According to DFT (PBEsol), Au3V2N (P-3m1) has a crystal density of 14.35 g cm⁻³, an energy above the lowest-energy combination of other phases of 27 meV per atom and a density of states at the Fermi energy of 0.48 per eV per atom.

According to DFT (r2SCAN), aluminum diboride (Immm) has a crystal density of 2.94 g cm⁻³, an energy above the lowest-energy combination of other phases of 108 meV per atom, an E_coh per atom of 5.27 eV/atom and a density of states at the Fermi energy of 0.17 per eV per atom. In experiments on AlB2 (hexagonal, P6/mmm), the density is 3.19 g/cm³ (X-ray).